{"compound": "Cs2MoBr5", "space_group": "P4/mmm, #123", "method": "DFT (PBEsol)", "remark": "not the ground state; doubtful: two programs disagree under PBEsol", "maximum local spin moment [μ_B]": 2.239}
{"compound": "Rb2MoOBr5", "space_group": "I4mm, #107", "system": "in the Cs2MoOBr5 lattice", "method": "hybrid DFT (HSE06)", "maximum local spin moment [μ_B]": 0.482}
{"compound": "TiNiIrSn", "space_group": "I-4m2", "method": "LDA+SOC", "maximum local spin moment [μ_B]": 0.354, "maximum absolute m_orb over all atomic sites [μ_B]": 0.028}
{"compound": "NiGaO3", "space_group": "P63/mmc, #194", "system": "(11-20) in-plane biaxial strain of -0.5%", "method": "HSEsol", "maximum local spin moment [μ_B]": 0.946, "strain-induced change in total energy [meV per atom]": -36.18, "average in-plane stress (tensile positive) [GPa]": 3.718}
{"compound": "Ba2IrZnO6", "space_group": "Fm-3m, #225", "system": "(001) in-plane biaxial strain of +2%", "method": "SCAN+rVV10", "remark": "not the ground state", "maximum local spin moment [μ_B]": 1.507}
{"compound": "VSeBr", "space_group": "P21/m, #11", "system": "at a pressure of 6 GPa", "method": "revTPSS", "maximum local spin moment [μ_B]": 1.901}
{"compound": "BaSrLaRuO6", "space_group": "R3", "method": "r2SCAN+rVV10", "remark": "not the ground state", "maximum local spin moment [μ_B]": 1.807}
{"compound": "GdScO2", "space_group": "R-3m, #166", "method": "MS-B86bl", "maximum local spin moment [μ_B]": 6.811}
{"compound": "Hg2MnZnS2Se2", "space_group": "P1, #1", "system": "(001) in-plane biaxial strain of +3%", "method": "r2SCAN+rVV10", "maximum local spin moment [μ_B]": 4.397}
{"compound": "La2GaNiO6", "space_group": "R-3, #148", "method": "HISS", "maximum local spin moment [μ_B]": 1.282}
{"compound": "ilmenite-type MnNiO3", "space_group": "R-3, #148", "method": "MS1", "maximum local spin moment [μ_B]": 2.620, "expt.": "ordered moment = 2.2 μB (for Mn, neutron diffraction)"}
{"compound": "alpha-AuO2F6", "system": "at a pressure of 3 GPa", "method": "r2SCAN+D3(BJ)", "maximum local spin moment [μ_B]": 0.334}
{"compound": "orthorhombic CuGeO3", "space_group": "Pmma", "system": "-0.5% biaxial strain in the (001) plane", "method": "rVV10", "remark": "not the ground state", "maximum local spin moment [μ_B]": 0.645, "strain-induced change in total energy [meV per atom]": 0.318, "average in-plane stress (tensile positive) [GPa]": -0.828}
{"compound": "manganese niobate", "space_group": "C2/m, #12", "method": "DFT (r2SCAN)", "maximum local spin moment [μ_B]": 4.312}
{"compound": "BaNi3O4", "space_group": "Cmmm, #65", "method": "DFT (r2SCAN)", "maximum local spin moment [μ_B]": 1.200}
{"compound": "Cr2O3", "space_group": "R-3c", "method": "AM05", "remark": "not the ground state", "maximum local spin moment [μ_B]": 2.928, "expt.": "ordered moment = 2.8 μB (corundum, for Cr, neutron diffraction)"}
{"compound": "NbPd2Cu", "space_group": "P4/mmm, #123", "method": "MGGAC", "remark": "doubtful: a missing or small moment may come from starting with too little spin, or none", "maximum local spin moment [μ_B]": 0.004}
{"compound": "NaTbO2", "space_group": "I41/amd", "system": "-1% biaxial strain in the (001) plane", "method": "DFT (PBEsol)", "maximum local spin moment [μ_B]": 5.818, "strain-induced change in total energy [meV per atom]": 2.001, "average in-plane stress (tensile positive) [GPa]": -2.406}
{"compound": "MnWF6", "space_group": "R-3, #148", "method": "HSE12s", "maximum local spin moment [μ_B]": 4.508}
{"compound": "CoCu2In2", "space_group": "P3m1", "method": "hybrid DFT (HSE06)", "remark": "doubtful", "maximum local spin moment [μ_B]": 2.093}
{"compound": "1T-VSe2", "space_group": "P-3m1", "method": "HSE12s", "maximum local spin moment [μ_B]": 1.792}
{"compound": "TaV2MoO6", "space_group": "R3, #146", "system": "at a pressure of 5 GPa", "method": "DFT (r2SCAN)", "remark": "doubtful", "maximum local spin moment [μ_B]": 2.054}
{"compound": "ScSbCo2O6", "space_group": "R3, #146", "method": "DFT (PBEsol)", "remark": "not the ground state", "maximum local spin moment [μ_B]": 2.527}
{"compound": "Sc3VO4Br4", "space_group": "Fmm2, #42", "method": "rVV10", "maximum local spin moment [μ_B]": 1.592}